Calculated properties

LDA run on Ga3Te2Se, nanosheet, strained +3% along both in-plane axes finished: theoretical band gap = 1.32 eV
B3LYP run on AlInSiGeO7 [P1] finished: theoretical direct band gap = 4.948 eV